When CaScPt [P4/nmm, No. 129] is calculated with r²SCAN, the reflectance (450 nm) is 31 %, the reflectance (550 nm) is 55 %, the reflectance (633 nm) is 59 % and the reflectance (650 nm) is 58 %. We ran r²SCAN on ZrNi4B [P6/mmm, No. 191] and found that its reflectance (450 nm) is 58 %, its reflectance (550 nm) is 63 %, its reflectance (633 nm) is 64 % and its reflectance (650 nm) is 64 %. We ran r²SCAN on Y2Pd5Ga5 [Pmmm, No. 47] and found that its reflectance (450 nm) is 43 %, its reflectance (550 nm) is 44 %, its reflectance (633 nm) is 57 % and its reflectance (650 nm) is 59 %. We ran r2SCAN+rVV10 on CaInBi [Cmcm] and found that its reflectance (450 nm) is 56 %, its reflectance (550 nm) is 51 %, its reflectance (633 nm) is 45 % and its reflectance (650 nm) is 45 %.